Computed values

Crystal, Theory, Remark, "Eth (thermochemical, 0 K) [eV]"
gas-phase dissociative electron attachment e⁻ + Hf(MeCp)(NMe2)2 → Hf(NMe2)2⁻ + MeCp, r2SCAN-D4//ωB97X-D3(BJ), not checked against measurements, 4.06
reaction ZrCl2(OH)(g) + e⁻ → ZrCl(OH)⁺(g) + Cl(g) + 2e⁻, B2GP-PLYP-D3(BJ)//ωB97X-D3(BJ), not checked against measurements, 12.08
gas-phase ion-pair formation e⁻ + GaCl2(SMe) → GaCl2⁻ + SMe⁺ + e⁻, ωB97M-V//ωB97X-D3(BJ), not checked against measurements, 9.32
gas-phase dissociative electron attachment e⁻ + GeMe2(CF3) → GeMe(CF3) + CH3⁻, B2GP-PLYP-D3(BJ)//ωB97X-D3(BJ), not checked against measurements, 2.09